Compound, Case, Functional, Remark, Result
Ga-Zn-O in the amorphous phase (Ga:Zn at. ratio 1:1), "Ga atom (bonded to 4 O; 4.00 Å from the defect) at an O vacancy with one H 2.8 Å away (charge -1; as H on metal; the missing O was bonded to 2 Ga and 1 Zn; the metals nearest to the vacant site are Ga at 1.5 Å, Zn at 1.9 Å, Ga at 2.1 Å, Zn at 3.3 Å and Ga at 3.4 Å)", LAK on r²SCAN geometries, such values missed their lab check; a learned potential made the glass; metals trap two of the electrons, quadrupole coupling C_Q of ⁷¹Ga -10.1 MHz
In-Ga-O in the amorphous phase (In:Ga at. ratio 1:2), "Ga atom (bonded to 5 O; 3.21 Å from the defect) at interstitial H (charge -1; as H on metal; nearest metals In at 1.9 Å, In at 2.0 Å, Ga at 3.2 Å, Ga at 3.2 Å and In at 3.5 Å)", r2SCAN meta-GGA, such values missed their lab check; a learned potential made the glass; usually not the lowest form at this charge; includes a lasting rearrangement of the glass, quadrupole coupling C_Q of ⁷¹Ga 9.3 MHz; field-gradient asymmetry η 0.62